DFT results

Calculations on polar orthorhombic Pca2₁ Hf0.5Zr0.5O2 with Y on an Hf site paired with a vacant O site at the 180° domain wall on (100) (unchanged tetragonal pattern, no offset of the polar layers, alternating (001) cation layers, defect complex of charge +1 at (0, 0, 0) and (0.25, -0.25, 0.25) in the nonpolar parent's unit cell, 3-coordinated O site, one complex per 51 Å² of domain wall, wall propagating by O shifts within the same cation tetrahedron) with PBEsol on r2SCAN+rVV10 geometries (remark: not checked against measurements; depends on the cell's width) yield a ΔE‡ for motion of the undefected domain wall, same area of wall of 0.294 eV. Calculations on Ti substituting for Ga at the 180° domain wall on (10-10) in wurtzite GaN (zigzag inversion domain boundary (IDB*), charge state q = +1, one defect per 99 Å² of wall, planar wall motion) with HSE06 on r2SCAN+rVV10 geometries (remark: not checked against measurements) yield a ΔE‡ for motion of the undefected domain wall, same area of wall of 3.425 eV.